Simulation summary

Calculations on boron replacing carbon in 3C-SiC (1E20 defects/cc, defect charge -1, free-carrier scattering off) with PBEsol (partly with r2SCAN force constants) + T-matrix and Boltzmann transport (remark: the same calculation in r2SCAN missed its lab check on dopants that give free carriers; the change in the bonds probably reaches beyond the atoms calculated) yield a mean phonon-defect scattering rate from the mass change alone (2 THz) of 0.00014 ns⁻¹, a mean phonon-defect scattering rate from the mass change alone (3 THz) of 0.00071 ns⁻¹, a mean phonon-defect scattering rate from the mass change alone (4 THz) of 0.0024 ns⁻¹, a mean phonon-defect scattering rate from the mass change alone (6 THz) of 0.014 ns⁻¹, a mean phonon-defect scattering rate from the mass change alone (8 THz) of 0.065 ns⁻¹ and a mean phonon-defect scattering rate from the mass change alone (12 THz) of 0.065 ns⁻¹.